Computed values

When PbSeO₃ (space group No. 160) is calculated with r2SCAN+rVV10, the formation energy is -1.12 eV per atom. Experimentally, PbSeO3 (P21/m) has a formation enthalpy of -1.104 eV/atom (298 K).
When TiNbO₄ (space group No. 18) is calculated with r2SCAN+U (remark: the magnetic order is undecided), the largest atomic moment is 0.66 μB, the magnetisation is 0.00 T and the lead of parallel spins over the best other order is -0.7 meV per magnetic atom.
We ran r2SCAN+rVV10 on Bi₂MnTe₄ (space group No. 166) and found that its bulk modulus is 33 GPa.
We ran r2SCAN meta-GGA on TaFe₂Ru₉Ga₂Al₄(100) (space group No. 2) and found that its surface energy is 2.79 J/m².
When W₂Si₂AsP₅ (space group No. 156) is calculated with rev-vdW-DF2, the formation energy is -0.25 eV per atom.
We ran r2SCAN meta-GGA on CsAgCuTaTe₄ (space group No. 28) and found that its shear modulus is 9 GPa and its Young's modulus is 21 GPa.
We ran r2SCAN meta-GGA on Nb₄As₃N (space group No. 194) and found that its shear modulus is 95 GPa and its Young's modulus is 243 GPa.
When Hf₂CO (space group No. 166) is calculated with r2SCAN meta-GGA, the formation energy is -1.89 eV per atom.
We ran r2SCAN meta-GGA on Ca3MgAl6O12 (space group R3m) and found that its formation energy is -3.11 eV per atom.
We ran r2SCAN meta-GGA on BiTaS₂ (space group No. 194) and found that its root-mean-square Fermi velocity is 6.97 10⁵ m/s, its plasma frequency along a is 6.07 eV, its plasma frequency along b is 6.07 eV and its plasma frequency along c is 3.82 eV.
We ran r2SCAN meta-GGA on In₇As₅S₃ (space group No. 160) and found that its formation energy is -0.48 eV per atom.
We ran SCAN on Ba₂LaGaTeSe₄ (space group No. 46) and found that its net magnetic moment is 0.00 μB per atom.
When ReSi₂ (space group No. 180) is calculated with r2SCAN meta-GGA, the density is 10.25 g/cm³, the energy above competing phases is 336 meV/atom, the cohesive energy is 5.68 eV/atom and the states at Fermi level is 0.29 per eV per atom. Measurements on ReSi2 (tetragonal, I4/mmm) find a density of 10.84 g/cm³.
We ran r2SCAN meta-GGA on GaTiS₂ (space group No. 194) and found that its formation energy is -1.04 eV per atom.
When NaSr₂Ta₃O₉ (space group No. 165) is calculated with r2SCAN meta-GGA, the contrast of the reflectance between polarisations at 633 nm is 3 points, the mean ε2 of the transitions between bands from 800 to 2500 nm is 0.6, the mean absorption of a small sphere in water from 700 to 1350 nm is 55.9 μm² per μm³ and the mean absorption of a small sphere in water from 400 to 700 nm is 5.1 μm² per μm³.
We ran r2SCAN meta-GGA on Cu₃In₉Se₁₄ (space group No. 1) and found that its formation energy is -0.61 eV per atom.